Relaxed structures from a DFT study of these cases:
- an O vacancy with added 2 H near the interface of amorphous HfO2 on amorphous In2O3
- an O vacancy near the interface of amorphous HfO2 on amorphous In2O3

They can include metastable forms and reference structures, such as a clean host or a free molecule. Learned potentials proposed many of the starting structures, and made any amorphous part.

A periodic cell (Hf40In52O157, charge +2), relaxed in r2SCAN:
249
Lattice="11 0 0 0 11 0 0 0 26.2338" pbc="T T T"
O 7.738 3.774 0.023
Hf 7.707 8.143 0.226
Hf 5.807 5.362 0.325
O 9.543 7.232 0.307
O 5.78 9.412 0.304
O 0.032 4.572 0.405
In 1.897 5.65 0.414
O 4.051 6.308 0.427
In 9.766 0.283 0.638
O 0.997 0.842 0.6
O 7.655 0.988 0.728
O 2.728 3.669 0.973
O 2.727 9.692 1.078
In 4.129 8.193 1.255
In 5.692 0.305 1.432
In 0.753 2.908 1.434
O 3.75 1.264 1.604
O 6.7 6.974 1.558
O 8.621 9.456 1.606
In 10.8 8.296 1.846
O 9.864 2.02 1.938
O 1.656 7.201 1.938
In 7.867 2.863 2.086
O 5.626 4.52 2.118
In 2.092 0.148 2.46
O 6.08 1.956 2.705
In 4.203 3.034 2.713
O 0.981 4.718 2.903
O 0.235 10.095 3.033
O 8.197 4.672 3.191
O 1.321 1.938 3.312
O 4.354 7.439 3.279
In 7.538 9.265 3.319
O 5.635 10.177 3.287
In 6.338 6.016 3.447
In 10.136 5.342 3.594
In 2.398 6.382 3.689
O 10.062 7.45 3.669
In 10.258 1.484 3.991
O 8.229 1.995 4.133
O 3.512 4.508 4.134
O 7.152 7.635 4.429
O 2.688 10.551 4.507
In 6.331 0.936 4.645
In 1.609 3.577 4.647
O 4.317 2.003 4.678
In 4.277 9.033 4.765
O 10.428 3.462 4.892
In 0.804 9.544 5.004
O 7.944 10.44 4.96
O 2.289 8.007 5.135
In 8.141 3.731 5.342
O 6.333 5.079 5.395
O 1.304 5.588 5.499
In 8.918 7.568 5.57
O 10.753 0.448 5.709
O 9.208 5.55 5.665
In 4.78 3.7 5.839
In 3.221 0.844 6.162
O 5.112 10.685 6.151
O 6.677 2.457 6.25
O 1.858 2.546 6.44
O 10.379 8.845 6.444
O 4.613 7.924 6.59
In 9.037 10.537 6.687
In 10.794 4.828 6.827
In 2.635 6.715 6.865
O 4.133 5.199 7.194
In 5.97 6.347 7.177
O 7.571 7.907 7.156
O 4.224 2.322 7.506
In 0.366 1.588 7.577
O 9.828 3.113 7.641
O 1.92 10.886 7.659
In 5.724 9.379 7.839
In 6.058 1.434 7.969
O 1.518 4.985 8.084
O 7.441 10.802 8.066
O 10.169 0.078 8.427
O 9.858 5.991 8.45
O 1.631 7.681 8.399
In 2.961 3.619 8.537
O 7.226 5.168 8.575
In 0.494 9.376 8.575
In 8.219 7.208 9.038
O 4.749 10.94 9.045
O 5.898 7.696 9.095
O 1.571 2.125 9.392
In 9.064 3.972 9.396
In 0.665 6.172 9.535
O 9.668 8.773 9.611
In 2.756 0.334 9.665
O 6.512 2.301 9.783
In 8.672 10.855 9.999
O 4.082 4.387 10.055
In 6.106 4.368 10.165
O 10.744 4.534 10.514
O 1.503 9.88 10.461
O 9.458 1.865 10.59
O 6.786 10.043 10.823
In 5.595 0.779 10.99
O 7.95 7.281 11.142
In 0.474 2.663 11.167
O 7.966 4.27 11.239
In 5.834 8.002 11.155
O 0.687 7.059 11.397
O 3.617 1.064 11.473
O 5.806 5.816 11.726
In 9.793 8.206 11.668
O 3.772 7.463 11.823
O 1.988 4.185 11.888
In 3.753 5.279 11.961
In 2.064 8.618 12.034
O 9.133 10.24 12.043
In 8.407 2.564 12.357
O 6.83 1.211 12.591
In 0.287 5.318 12.661
In 7.672 5.777 12.778
O 0.988 1.412 12.856
O 10.31 3.537 12.967
O 5.97 8.767 13.141
In 3.015 2.233 13.161
O 4.621 3.516 13.18
O 9.529 6.691 13.221
O 0.217 8.913 13.209
In 7.344 10.314 13.284
In 10.504 10.866 13.462
O 3.115 9.096 13.859
O 9.267 1.532 14.039
O 7.347 3.787 14.137
O 3.921 5.866 14.162
Hf 4.626 7.822 14.345
O 1.712 3.708 14.399
O 0.766 6.248 14.525
O 6.483 6.301 14.496
Hf 0.161 2.564 14.691
O 3.723 0.818 14.826
Hf 5.399 4.388 14.798
O 8.884 9.407 14.81
Hf 10.35 7.74 14.885
O 0.475 0.462 15.234
In 2.213 10.343 15.199
O 7.02 0.5 15.252
Hf 8.058 2.412 15.547
Hf 2.362 5.448 15.503
O 9.786 3.724 15.677
O 0.875 8.642 15.776
O 5.67 8.41 15.89
O 3.654 3.863 15.996
O 9.044 6.554 16.046
O 5.999 2.749 16.218
O 3.096 7.296 16.222
Hf 5.128 0.925 16.26
Hf 6.97 7.016 16.457
O 9.255 1.112 16.628
Hf 8.22 10.364 16.598
O 0.969 2.381 16.672
O 5.702 5.424 16.704
Hf 9.416 4.893 17.258
O 1.647 5.02 17.332
O 8.064 3.406 17.436
O 10.241 9.841 17.367
O 2.042 10.337 17.366
Hf 0.123 0.697 17.478
Hf 1.867 8.217 17.483
O 7.902 8.535 17.466
O 6.163 10.663 17.489
Hf 2.62 3.116 17.615
O 3.797 1.222 17.714
O 0.155 7.198 18.021
Hf 6.306 4.16 18.052
O 7.699 5.787 18.279
O 4.459 3.549 18.537
O 10.547 4.39 18.798
O 8.31 10.556 18.808
Hf 9.792 8.65 18.928
O 1.482 1.481 19.014
O 5.67 7.623 18.961
O 10.067 1.555 19.082
O 2.798 6.734 19.121
Hf 6.581 9.467 19.089
Hf 2.908 0.072 19.331
Hf 1.069 5.749 19.352
O 2.21 9.108 19.475
O 2.145 3.843 19.586
O 8.139 8.094 19.867
O 4.683 9.973 19.932
Hf 0.225 2.879 20.132
O 6.101 4.516 20.14
Hf 3.912 7.975 20.246
Hf 6.99 6.521 20.301
O 10.446 9.977 20.257
Hf 8.857 0.648 20.42
Hf 4.155 3.522 20.5
O 10.992 7.381 20.469
O 3.914 1.52 20.597
O 7.14 1.846 20.596
O 8.499 5.212 21.094
O 7.072 10.266 21.073
O 0.314 4.854 21.179
O 1.878 10.833 21.304
O 9.537 2.534 21.363
O 5.376 7.11 21.397
Hf 0.876 9.09 21.564
Hf 5.661 0.73 21.653
Hf 7.47 3.57 21.762
O 3.236 4.672 21.871
O 2.689 8 21.88
O 1.096 2.427 21.98
Hf 9.9 6.443 22.016
O 5.377 2.834 22.197
O 7.857 7.432 22.183
O 9.259 0.148 22.386
O 10.025 8.512 22.633
Hf 8.097 9.514 22.848
O 4.204 10.933 22.763
Hf 2.379 1.019 22.903
O 6.39 4.972 22.924
Hf 1.367 4.38 22.973
O 0.761 6.451 23.048
Hf 10.159 1.808 23.314
Hf 6.272 6.961 23.373
O 6.713 0.48 23.505
O 8.144 2.948 23.544
Hf 4.443 4.397 23.547
O 6.171 8.975 23.604
O 1.174 9.102 23.719
O 2.983 2.831 23.775
O 4.413 6.454 23.797
O 0.73 0.656 23.945
Hf 2.551 7.333 23.882
O 10.764 3.672 23.963
O 9.428 6.261 24.033
O 2.483 5.212 24.479
Hf 4.976 10.325 24.571
Hf 10.466 7.966 24.703
O 8.569 9.048 24.777
O 3.097 0.453 24.899
O 3.505 8.905 24.892
O 9.259 1.239 25.046
Hf 7.321 1.877 25.097
O 6.866 6.619 25.295
O 5.107 3.824 25.385
In 9.441 4.693 25.367
O 1.271 7.392 25.537
Hf 1.732 10.114 25.539
O 5.435 1.101 25.63
In 3.561 2.27 25.869
O 10.844 9.538 26.21

A periodic cell (Hf40In52O157), relaxed in r2SCAN:
249
Lattice="11 0 0 0 11 0 0 0 26.2338" pbc="T T T"
O 9.489 7.114 0.244
Hf 7.686 8.131 0.234
O 5.813 9.455 0.214
Hf 5.535 5.494 0.341
O 10.991 4.564 0.413
O 1.051 0.818 0.54
O 3.853 6.471 0.512
In 9.816 0.226 0.625
O 7.719 0.835 0.707
In 1.776 5.714 0.675
O 2.712 3.682 0.966
O 2.789 9.686 1.081
In 5.723 0.33 1.38
In 0.761 2.896 1.408
In 4.301 8.296 1.461
O 3.775 1.271 1.57
O 6.455 7.173 1.619
O 8.658 9.314 1.659
O 9.891 1.977 1.866
In 10.72 8.343 1.929
In 7.929 2.893 2.053
O 5.563 4.599 2.096
O 1.532 7.306 2.115
In 2.13 0.143 2.453
O 6.108 2.01 2.604
In 4.186 3.052 2.704
O 1.043 4.789 2.881
O 8.267 4.791 2.918
O 0.19 10.204 3.062
O 5.616 10.126 3.174
O 1.376 1.956 3.265
O 4.262 7.464 3.412
In 7.494 9.184 3.354
In 6.495 5.928 3.453
In 10.15 5.323 3.606
O 10.046 7.448 3.745
In 2.359 6.44 3.834
In 10.278 1.405 3.901
O 8.249 2.036 4.073
O 3.509 4.484 4.183
O 7.171 7.564 4.501
O 2.693 10.538 4.475
In 6.355 0.949 4.553
O 4.373 1.966 4.634
O 10.442 3.41 4.711
In 1.581 3.592 4.666
In 4.244 9.014 4.867
O 7.932 10.469 4.906
In 0.81 9.586 5.048
O 2.252 8.038 5.327
O 6.442 4.969 5.394
In 8.337 3.553 5.565
O 1.307 5.564 5.598
O 10.735 0.468 5.69
O 9.26 5.472 5.681
In 8.977 7.505 5.651
In 4.817 3.68 5.815
In 3.232 0.833 6.125
O 5.124 10.636 6.136
O 6.717 2.36 6.224
O 1.87 2.538 6.447
O 10.385 8.877 6.484
O 4.64 7.85 6.647
In 9.019 10.541 6.655
In 10.8 4.946 7.043
In 2.664 6.715 7.043
In 6.056 6.28 7.127
O 7.597 7.854 7.193
O 4.214 5.138 7.275
O 9.689 3.085 7.417
In 0.372 1.556 7.54
O 4.249 2.276 7.463
O 1.905 10.841 7.601
In 5.772 9.272 7.849
In 6.047 1.317 7.868
O 7.445 10.716 8.079
O 1.611 5.02 8.185
O 10.142 6.49 8.316
O 10.166 0.07 8.41
In 3.001 3.568 8.513
O 7.328 5.102 8.585
In 0.387 9.227 8.574
O 1.773 7.695 8.675
O 4.759 10.883 9.003
In 8.297 7.12 9.086
O 5.969 7.581 9.12
In 8.745 3.44 9.322
O 1.582 2.112 9.399
In 2.704 0.255 9.579
O 6.698 2.324 9.61
O 9.584 8.815 9.73
In 0.722 6.075 9.754
O 10.473 4.356 9.969
In 8.681 10.774 9.98
O 4.089 4.01 10.226
In 6.074 4.431 10.152
O 1.331 9.979 10.519
O 9.425 1.757 10.679
In 5.673 0.746 10.822
O 6.792 9.972 10.88
In 0.444 2.919 11.077
In 5.768 7.937 11.146
O 7.925 7.219 11.21
O 7.873 4.243 11.284
O 3.692 0.765 11.414
O 3.671 7.368 11.436
O 1.652 4.77 11.532
O 0.483 7.181 11.534
O 5.73 5.773 11.8
In 9.678 8.242 11.822
In 2.08 8.58 11.847
In 3.652 5.259 11.922
O 9.097 10.261 12.112
In 8.329 2.576 12.38
O 6.732 1.223 12.541
O 1.089 1.661 12.791
In 7.671 5.779 12.804
O 10.262 3.685 12.867
In 0.217 5.534 12.996
In 3.225 1.866 13.056
O 5.902 8.704 13.14
In 10.617 0.113 13.16
O 4.414 3.492 13.217
In 7.246 10.29 13.22
O 9.467 6.827 13.456
O 0.263 9.143 13.473
O 3.149 8.907 13.693
O 9.309 1.62 14.015
O 3.885 5.895 14.136
O 7.252 3.762 14.167
O 1.491 4.105 14.314
O 6.457 6.299 14.532
Hf 4.686 7.788 14.451
Hf 0.165 2.698 14.622
O 3.696 0.603 14.733
Hf 5.312 4.394 14.786
O 0.706 6.53 14.805
O 8.577 9.26 14.803
In 2.066 10.198 14.82
O 0.516 0.546 15.128
O 6.959 0.532 15.165
Hf 10.377 8.085 15.169
Hf 8.02 2.375 15.55
Hf 2.342 5.574 15.556
O 9.72 3.741 15.66
O 3.55 3.876 15.962
O 5.77 8.448 15.957
O 1.158 8.782 15.957
Hf 5.052 0.927 16.195
O 5.912 2.747 16.201
O 9.11 6.632 16.245
O 3.267 7.334 16.266
Hf 7.027 6.993 16.475
Hf 8.092 10.281 16.511
O 9.166 1.011 16.601
O 0.904 2.444 16.604
O 5.643 5.432 16.694
O 10.043 9.591 16.951
Hf 9.359 4.861 17.276
Hf 0.118 0.72 17.395
O 8.002 3.362 17.436
O 1.655 5.094 17.376
O 6.133 10.751 17.403
O 3.656 1.154 17.577
Hf 2.53 3.18 17.647
Hf 2.14 8.289 17.644
O 7.773 8.505 17.689
O 1.545 10.327 17.944
Hf 6.216 4.102 18.017
O 7.579 5.738 18.237
O 0.38 7.414 18.16
O 4.398 3.428 18.556
O 10.531 4.447 18.789
Hf 9.778 8.688 18.806
O 8.362 10.492 18.79
O 1.517 1.696 18.931
O 10.115 1.503 19.051
O 3.33 9.132 19.141
Hf 6.479 9.736 19.102
O 2.893 6.621 19.269
Hf 2.934 0.183 19.367
Hf 1.057 5.812 19.431
O 5.823 7.877 19.362
O 2.12 3.962 19.63
O 8.977 7.256 19.908
O 4.981 10.857 19.892
Hf 0.22 2.908 20.127
O 6.098 4.502 20.079
Hf 7.097 6.436 20.257
O 10.405 9.894 20.251
Hf 8.908 0.617 20.437
Hf 4.087 3.612 20.542
Hf 3.969 7.695 20.485
O 7.184 1.815 20.593
O 0.463 7.413 20.698
O 3.592 1.702 20.832
O 7.159 10.219 21.044
O 0.234 4.892 21.187
O 8.422 5.132 21.25
O 1.893 10.722 21.169
O 9.564 2.485 21.323
O 5.407 6.692 21.48
Hf 5.643 0.773 21.596
Hf 7.441 3.5 21.83
Hf 0.796 9.106 21.755
O 3.197 4.764 21.906
Hf 9.85 6.534 21.875
O 1.069 2.464 21.966
O 7.762 7.564 22.018
O 2.739 8.064 22.009
O 5.363 2.84 22.146
O 9.29 0.122 22.374
O 9.966 8.524 22.654
O 4.228 10.895 22.705
Hf 2.461 1.051 22.795
Hf 8.016 9.554 22.889
Hf 1.297 4.428 23.016
O 6.423 4.813 23.132
O 0.622 6.439 23.205
Hf 10.21 1.78 23.286
Hf 6.434 6.82 23.409
O 6.757 0.32 23.484
O 8.183 2.763 23.494
Hf 4.405 4.415 23.603
O 6.117 8.847 23.598
O 0.788 0.571 23.77
O 2.974 2.826 23.761
O 1.123 9.013 23.824
O 9.192 6.261 23.893
O 10.737 3.651 23.998
O 4.523 6.454 23.952
Hf 2.577 7.297 24.014
O 2.501 5.212 24.454
Hf 4.996 10.289 24.544
Hf 10.444 7.86 24.708
O 3.116 0.446 24.836
O 8.534 8.992 24.797
O 3.486 8.919 24.879
O 9.352 1.114 25.006
Hf 7.423 1.778 25.118
In 9.397 4.772 25.37
O 6.863 6.542 25.407
O 4.981 3.894 25.472
O 5.472 1.127 25.56
O 1.249 7.319 25.61
Hf 1.766 10.102 25.561
In 3.545 2.248 25.864
O 7.839 3.577 26.168
O 10.857 9.473 26.229

A periodic cell (H2Hf40In52O157, charge +4), relaxed in r2SCAN:
251
Lattice="11 0 0 0 11 0 0 0 26.2338" pbc="T T T"
O 7.737 3.794 0.032
Hf 7.696 8.158 0.238
Hf 5.813 5.367 0.333
O 9.536 7.239 0.305
O 5.768 9.416 0.299
O 0.039 4.583 0.408
In 1.9 5.657 0.425
O 4.054 6.31 0.418
In 9.754 0.295 0.644
O 0.992 0.848 0.597
O 7.646 1.004 0.735
O 2.732 3.678 0.971
O 2.72 9.706 1.073
In 4.103 8.193 1.255
In 5.687 0.309 1.438
In 0.756 2.913 1.429
O 3.75 1.272 1.604
O 6.703 6.975 1.557
O 8.614 9.467 1.605
In 10.805 8.304 1.842
O 9.866 2.032 1.936
O 1.675 7.221 1.935
In 7.869 2.867 2.092
O 5.628 4.523 2.12
In 2.095 0.158 2.461
O 6.082 1.961 2.711
In 4.206 3.037 2.715
O 0.99 4.731 2.902
O 0.232 10.107 3.026
O 8.2 4.679 3.192
O 1.324 1.946 3.308
O 4.359 7.436 3.275
In 7.535 9.27 3.321
O 5.633 10.181 3.291
In 6.324 6.028 3.445
In 10.141 5.347 3.585
In 2.401 6.383 3.688
O 10.086 7.458 3.674
In 10.267 1.488 3.987
O 8.239 1.994 4.134
O 3.521 4.511 4.137
O 7.161 7.636 4.428
O 2.691 10.55 4.501
In 6.336 0.94 4.64
In 1.622 3.578 4.64
O 4.318 2.002 4.679
In 4.277 9.034 4.753
O 10.44 3.467 4.897
In 0.807 9.535 4.983
O 7.943 10.44 4.962
O 2.294 8.008 5.136
In 8.135 3.743 5.315
O 6.329 5.082 5.387
O 1.32 5.588 5.503
In 8.93 7.571 5.558
O 10.77 0.448 5.704
O 9.21 5.552 5.666
In 4.784 3.696 5.835
In 3.227 0.842 6.15
O 6.683 2.468 6.244
O 5.122 10.691 6.155
O 1.874 2.552 6.445
O 10.392 8.846 6.451
O 4.621 7.92 6.578
In 9.051 10.552 6.669
In 10.802 4.798 6.799
In 2.646 6.712 6.858
In 5.978 6.345 7.146
O 7.573 7.908 7.146
O 4.142 5.191 7.208
O 4.235 2.307 7.511
In 0.388 1.58 7.569
O 9.853 3.096 7.661
O 1.937 10.879 7.658
In 5.745 9.377 7.802
In 6.075 1.433 7.952
O 1.513 4.964 8.079
O 7.459 10.803 8.061
O 10.191 0.068 8.418
O 9.853 5.963 8.438
O 1.662 7.671 8.42
In 2.973 3.618 8.512
In 0.502 9.361 8.521
O 7.226 5.174 8.578
In 8.234 7.204 9.008
O 5.898 7.702 9.082
O 4.774 10.926 9.059
O 1.608 2.109 9.408
In 9.058 3.987 9.372
In 0.654 6.157 9.502
In 2.779 0.315 9.649
O 9.688 8.749 9.6
O 6.509 2.308 9.777
In 8.703 10.838 9.966
O 4.074 4.372 10.072
In 6.098 4.376 10.15
O 1.489 9.882 10.442
O 10.738 4.53 10.528
O 9.467 1.84 10.595
O 6.841 10.043 10.824
In 5.624 0.766 10.962
In 0.461 2.644 11.132
O 7.97 7.25 11.129
In 5.894 8.02 11.111
O 7.957 4.258 11.232
O 0.685 7.022 11.378
O 3.64 0.906 11.547
O 5.797 5.842 11.746
In 9.803 8.186 11.651
O 1.999 4.14 11.919
O 3.788 7.478 11.941
In 2.045 8.571 11.93
In 3.749 5.265 11.96
O 9.178 10.215 12.029
In 8.41 2.547 12.336
O 6.82 1.22 12.593
In 0.266 5.291 12.632
O 0.995 1.409 12.838
In 7.701 5.75 12.755
O 10.298 3.515 12.975
In 3.004 2.226 13.099
O 6.014 8.82 13.098
O 4.608 3.506 13.178
O 9.54 6.71 13.235
O 0.292 8.891 13.204
In 7.422 10.357 13.281
In 10.573 10.856 13.39
H 3.796 10.022 13.48
O 3.263 9.28 13.826
O 9.257 1.491 14.024
O 7.338 3.795 14.151
O 3.899 5.849 14.225
Hf 4.843 7.705 14.246
O 1.691 3.656 14.4
O 0.779 6.226 14.496
O 6.483 6.314 14.458
Hf 0.124 2.513 14.69
O 3.738 0.749 14.817
Hf 5.385 4.338 14.807
O 8.911 9.372 14.811
Hf 10.394 7.742 14.882
O 0.437 0.423 15.218
O 7.024 0.48 15.251
In 2.191 10.379 15.317
Hf 8.049 2.395 15.541
Hf 2.303 5.294 15.457
O 9.781 3.692 15.676
O 1.047 8.576 15.741
O 5.652 8.331 15.881
O 3.644 3.792 15.991
O 9.068 6.533 16.019
O 5.996 2.737 16.211
Hf 5.122 0.915 16.283
O 3.18 7.265 16.397
Hf 7.034 6.988 16.476
O 9.248 1.098 16.633
Hf 8.227 10.347 16.591
O 0.968 2.331 16.655
O 5.675 5.436 16.689
H 3.925 6.96 16.944
Hf 9.416 4.87 17.253
O 1.628 4.992 17.305
O 8.048 3.399 17.429
O 10.279 9.793 17.356
O 1.986 10.359 17.439
Hf 0.088 0.702 17.52
O 7.892 8.524 17.455
O 6.153 10.634 17.468
Hf 1.762 8.257 17.614
O 3.776 1.204 17.716
Hf 2.599 3.073 17.658
O 0.102 7.192 18.016
Hf 6.294 4.164 18.051
O 7.699 5.789 18.239
O 4.447 3.547 18.532
O 10.541 4.391 18.796
O 8.309 10.535 18.794
O 5.64 7.601 18.936
O 1.477 1.526 19.018
Hf 9.748 8.665 18.965
O 10.051 1.564 19.093
O 2.741 6.801 19.055
Hf 6.549 9.457 19.091
Hf 2.872 0.085 19.399
Hf 1.038 5.735 19.368
O 2.101 9.131 19.533
O 2.139 3.874 19.589
O 8.081 8.105 19.861
O 4.618 9.925 19.875
O 6.088 4.536 20.118
Hf 0.208 2.886 20.166
Hf 6.956 6.524 20.332
Hf 3.883 7.983 20.263
O 10.413 9.996 20.269
Hf 8.82 0.661 20.426
Hf 4.158 3.532 20.512
O 10.954 7.388 20.46
O 3.909 1.529 20.604
O 7.126 1.875 20.589
O 8.49 5.228 21.078
O 7.035 10.294 21.054
O 0.302 4.861 21.174
O 1.852 10.863 21.316
O 9.521 2.544 21.368
O 5.351 7.153 21.395
Hf 0.852 9.104 21.578
Hf 5.669 0.772 21.708
Hf 7.47 3.589 21.77
O 3.232 4.69 21.86
O 2.66 8.004 21.876
O 1.094 2.447 21.984
Hf 9.879 6.452 22.032
O 5.373 2.862 22.199
O 7.836 7.444 22.178
O 9.23 0.166 22.382
O 10.006 8.522 22.631
O 4.191 10.942 22.759
Hf 2.371 1.04 22.924
O 6.373 5.014 22.879
Hf 8.082 9.528 22.856
Hf 1.357 4.393 22.987
O 0.749 6.459 23.041
Hf 10.137 1.822 23.334
Hf 6.263 6.985 23.397
O 6.702 0.509 23.509
O 8.123 2.967 23.546
Hf 4.431 4.426 23.551
O 6.155 9.001 23.591
O 1.158 9.117 23.721
O 2.977 2.854 23.773
O 4.402 6.48 23.789
Hf 2.535 7.348 23.892
O 0.712 0.676 23.95
O 10.746 3.693 23.959
O 9.41 6.277 24.035
O 2.483 5.227 24.476
Hf 4.958 10.331 24.584
Hf 10.454 7.983 24.711
O 8.551 9.058 24.773
O 3.088 0.472 24.899
O 3.487 8.92 24.892
O 9.239 1.257 25.052
Hf 7.302 1.916 25.122
O 6.863 6.629 25.296
O 5.129 3.829 25.367
In 9.441 4.729 25.392
O 1.254 7.392 25.537
Hf 1.716 10.138 25.549
O 5.428 1.109 25.633
In 3.568 2.284 25.874
O 10.829 9.549 26.207

A periodic cell (H2Hf40In52O157, charge +4), relaxed in r2SCAN:
251
Lattice="11 0 0 0 11 0 0 0 26.2338" pbc="T T T"
O 7.737 3.802 0.02
Hf 7.691 8.174 0.236
Hf 5.805 5.381 0.335
O 9.532 7.238 0.293
O 5.773 9.429 0.293
O 0.047 4.591 0.401
In 1.899 5.674 0.433
O 4.049 6.326 0.427
In 9.752 0.313 0.627
O 0.992 0.848 0.603
O 7.649 1.016 0.723
O 2.733 3.688 0.975
O 2.726 9.704 1.083
In 4.13 8.206 1.268
In 5.696 0.318 1.433
In 0.76 2.921 1.435
O 3.756 1.277 1.604
O 6.698 6.992 1.562
O 8.618 9.47 1.606
In 10.798 8.31 1.845
O 9.869 2.038 1.933
O 1.658 7.218 1.949
In 7.872 2.873 2.09
O 5.635 4.526 2.117
In 2.103 0.158 2.468
O 6.09 1.962 2.712
In 4.215 3.038 2.72
O 0.994 4.72 2.906
O 0.24 10.105 3.033
O 8.21 4.676 3.193
O 1.329 1.942 3.31
O 4.363 7.431 3.276
In 7.539 9.262 3.322
O 5.641 10.178 3.282
In 6.345 6.017 3.449
In 10.15 5.338 3.597
In 2.408 6.377 3.689
O 10.074 7.449 3.664
In 10.271 1.478 3.984
O 8.245 1.991 4.135
O 3.529 4.503 4.143
O 7.159 7.632 4.433
O 2.704 10.543 4.501
In 6.35 0.933 4.645
In 1.629 3.571 4.647
O 4.337 1.992 4.684
In 4.289 9.023 4.755
O 10.447 3.454 4.905
In 0.823 9.53 4.988
O 7.956 10.433 4.962
O 2.306 7.999 5.137
In 8.151 3.727 5.336
O 6.347 5.061 5.389
O 1.323 5.579 5.503
In 8.941 7.564 5.549
O 10.782 0.443 5.703
O 9.222 5.544 5.675
In 4.8 3.678 5.847
In 3.245 0.83 6.152
O 5.135 10.672 6.152
O 6.699 2.445 6.268
O 1.896 2.539 6.445
O 10.407 8.834 6.442
O 4.639 7.899 6.57
In 9.07 10.533 6.669
In 10.813 4.794 6.815
In 2.666 6.692 6.853
O 7.595 7.89 7.14
O 4.161 5.173 7.207
In 5.997 6.325 7.15
O 4.251 2.282 7.528
In 0.402 1.572 7.564
O 9.864 3.085 7.67
O 1.96 10.864 7.655
In 5.755 9.36 7.792
In 6.089 1.409 7.982
O 1.536 4.948 8.08
O 7.481 10.779 8.068
O 10.218 0.054 8.414
O 1.683 7.652 8.406
In 2.98 3.59 8.524
O 9.891 5.935 8.464
In 0.544 9.349 8.532
O 7.255 5.146 8.578
In 8.274 7.18 8.99
O 5.92 7.681 9.057
O 4.805 10.893 9.08
O 1.597 2.09 9.4
In 9.092 3.96 9.405
In 0.704 6.143 9.519
In 2.8 0.307 9.648
O 9.73 8.723 9.572
O 6.526 2.264 9.82
In 8.733 10.835 9.947
In 6.125 4.338 10.145
O 4.098 4.367 10.054
O 10.781 4.508 10.545
O 1.544 9.849 10.453
O 9.452 1.832 10.616
O 6.87 10.038 10.86
In 5.62 0.753 11.018
In 0.462 2.598 11.146
O 8.012 7.244 11.102
In 5.902 7.95 11.077
O 7.977 4.22 11.255
O 0.771 7.002 11.399
O 3.638 1.015 11.489
In 9.883 8.148 11.611
O 5.828 5.797 11.718
O 2.034 4.082 11.926
O 3.844 7.443 11.901
In 3.778 5.227 11.952
In 2.114 8.598 12.008
O 9.268 10.193 11.963
In 8.39 2.514 12.396
In 0.301 5.24 12.631
O 6.809 1.129 12.71
In 7.719 5.757 12.731
O 0.993 1.389 12.855
O 10.302 3.477 12.993
In 2.999 2.24 13.109
O 6.116 8.66 13.066
In 7.463 10.211 13.097
O 4.631 3.505 13.194
O 9.577 6.663 13.195
O 0.298 8.877 13.208
In 10.577 10.841 13.415
O 3.173 9.059 13.882
O 9.236 1.452 14.064
Hf 4.689 7.763 14.127
O 7.35 3.704 14.174
O 3.909 5.846 14.214
O 1.663 3.661 14.414
O 0.82 6.224 14.471
O 6.545 6.237 14.462
Hf 0.108 2.491 14.723
O 8.973 9.405 14.731
O 3.71 0.839 14.838
Hf 5.423 4.352 14.81
Hf 10.446 7.7 14.826
O 0.517 0.389 15.227
In 2.257 10.298 15.218
Hf 2.325 5.287 15.46
O 7.015 0.521 15.635
Hf 8.045 2.403 15.632
O 9.792 3.738 15.693
O 5.591 8.303 15.796
O 0.974 8.562 15.818
O 3.649 3.797 15.996
O 9.104 6.607 16.043
Hf 5.026 0.979 16.285
O 5.993 2.81 16.275
Hf 7.036 6.999 16.387
O 3.177 7.24 16.428
Hf 8.47 10.366 16.521
O 9.44 1.167 16.585
O 1.015 2.365 16.66
O 5.659 5.495 16.693
H 5.426 9.392 16.672
H 3.943 6.93 16.942
Hf 9.438 4.906 17.262
O 1.648 5.019 17.325
O 7.702 8.683 17.337
O 5.339 10.194 17.341
O 2.044 10.377 17.4
Hf 0.216 0.716 17.511
O 8.072 3.433 17.485
O 10.265 9.817 17.491
Hf 1.815 8.269 17.62
Hf 2.613 3.127 17.687
O 3.801 1.32 17.795
Hf 6.292 4.222 18.048
O 0.154 7.173 18.053
O 7.699 5.857 18.205
O 4.434 3.673 18.559
O 7.913 10.905 18.578
O 10.551 4.403 18.807
O 1.506 1.547 19.03
O 5.588 7.654 18.977
Hf 9.836 8.553 19.02
Hf 6.502 9.518 19.04
O 10.098 1.514 19.091
O 2.759 6.822 19.117
Hf 2.912 0.118 19.396
Hf 1.075 5.736 19.393
O 2.131 9.172 19.529
O 2.129 3.887 19.624
O 8.055 8.184 19.738
O 4.651 10.014 20.034
O 6.106 4.59 20.129
Hf 0.192 2.892 20.163
Hf 6.947 6.583 20.314
Hf 3.888 8.024 20.311
O 10.306 9.975 20.26
Hf 8.751 0.712 20.35
Hf 4.161 3.578 20.535
O 10.964 7.411 20.488
O 3.886 1.576 20.619
O 7.067 1.914 20.585
O 7.068 10.312 21.012
O 8.479 5.274 21.071
O 0.291 4.888 21.195
O 9.47 2.576 21.311
O 1.82 10.895 21.315
O 5.339 7.14 21.414
Hf 0.837 9.151 21.613
Hf 5.639 0.758 21.671
Hf 7.447 3.621 21.757
O 3.22 4.728 21.875
O 2.627 8.032 21.9
O 1.046 2.467 21.996
Hf 9.868 6.46 22.055
O 7.825 7.505 22.11
O 5.355 2.889 22.207
O 9.211 0.215 22.327
O 9.998 8.55 22.643
Hf 8.075 9.585 22.843
O 4.165 10.982 22.773
Hf 2.346 1.069 22.936
O 6.377 5.026 22.908
Hf 1.34 4.412 23.004
O 0.718 6.478 23.087
Hf 10.11 1.847 23.301
Hf 6.285 7 23.393
O 6.697 0.499 23.481
O 8.111 2.961 23.52
Hf 4.425 4.452 23.563
O 6.141 9.018 23.563
O 1.151 9.143 23.731
O 2.949 2.883 23.777
O 4.418 6.51 23.806
O 0.684 0.699 23.943
Hf 2.537 7.368 23.909
O 10.709 3.727 23.95
O 9.35 6.303 24.027
O 2.484 5.255 24.484
Hf 4.955 10.348 24.57
Hf 10.446 8.001 24.713
O 8.533 9.069 24.765
O 3.069 0.491 24.908
O 3.486 8.941 24.89
O 9.229 1.257 25.026
Hf 7.301 1.927 25.105
O 6.853 6.648 25.304
O 5.115 3.843 25.375
In 9.435 4.767 25.409
O 5.429 1.12 25.619
O 1.257 7.426 25.55
Hf 1.716 10.146 25.568
In 3.566 2.296 25.878
O 10.818 9.559 26.205
